Calculated properties

r²SCAN run on interstitial F in amorphous In-Zn oxide (In:Zn = 5:1), charge -1, as a fluoride ion, with F bonded to In at 2.12 Å, In at 2.19 Å, In at 2.35 Å (remark: a learned potential made the glass) finished: highest harmonic frequency from a partial Hessian of the defect atoms only = 460 1/cm, Bader charge of that F = -0.80 e
r²SCAN run on F interstitial in amorphous In-Ga-O (In:Ga = 1:2), charge: -1, species: fluoride, F neighbors: In 2.11 Å, In 2.13 Å (remark: a learned potential made the glass) finished: highest harmonic frequency from a partial Hessian of the defect atoms only = 390 1/cm, Bader charge of that F = -0.77 e
r²SCAN run on O interstitial in amorphous Ga-Zn-O (Ga:Zn = 2:1), charge -2, as an oxide ion, with O bonded to Ga at 1.81 Å, Ga at 1.92 Å, Ga at 2.00 Å (remark: a learned potential made the glass) finished: highest harmonic frequency from a partial Hessian of the defect atoms only = 718 1/cm, Bader charge of that O = -1.34 e
r²SCAN run on fluorine-on-oxygen substitutional defect in Ga2O3 (amorphous), charge state +1, fluoride ion, F–Ga bond lengths 1.89, 2.07 and 2.34 Å (remark: a learned potential made the glass; a lower form of another sort isn't counted) finished: highest harmonic frequency from a partial Hessian of the defect atoms only = 484 1/cm, Bader charge of that F = -0.80 e
r²SCAN run on Cl interstitial in amorphous In-Zn-O (In:Zn = 1:5), charge -1, as a chloride ion, with Cl bonded to Zn at 2.55 Å, In at 2.55 Å, Zn at 2.77 Å, Zn at 2.81 Å (remark: a learned potential made the glass) finished: highest harmonic frequency from a partial Hessian of the defect atoms only = 252 1/cm, Bader charge of that Cl = -0.69 e
r²SCAN run on F interstitial in amorphous In-Zn-O (In:Zn = 2:1), defect charge -1, fluoride anion with one In–F bond of 2.13 Å and two Zn–F bonds of 2.25 and 2.30 Å (remark: a learned potential made the glass) finished: highest harmonic frequency from a partial Hessian of the defect atoms only = 395 1/cm, Bader charge of that F = -0.82 e
r²SCAN run on F interstitial in amorphous In-Ga-O (In:Ga = 1:1), charge state -1, fluoride ion, F–In bond lengths 2.17, 2.18 and 2.24 Å (remark: a learned potential made the glass) finished: highest harmonic frequency from a partial Hessian of the defect atoms only = 410 1/cm, Bader charge of that F = -0.80 e
r²SCAN run on O interstitial in amorphous Ga-Zn-O (Ga:Zn = 1:1), charge -2, as an oxide ion, with O bonded to Ga at 1.97 Å, Zn at 1.97 Å, Ga at 2.09 Å, Ga at 2.17 Å (remark: a learned potential made the glass) finished: highest harmonic frequency from a partial Hessian of the defect atoms only = 519 1/cm, Bader charge of that O = -1.33 e